Within HSE06 on r²SCAN geometries, an In atom (bonded to 6 O; to 5 O without the defect; 3.00 Å from the defect) at interstitial H (charge -1; as a hydroxyl; nearest metals In at 2.5 Å, In at 2.5 Å, In at 2.8 Å, Zn at 2.8 Å and In at 3.0 Å) in InGaZnO4 (amorphous, quench rate = 270 K/ps) (remark: such values missed their lab check, which had only other elements; a learned potential made the glass; metals trap two of the electrons, and in HSE06 such forms are almost never as stable as charge +1) is found to have a ¹¹⁵In quadrupolar coupling constant C_Q of 194 MHz.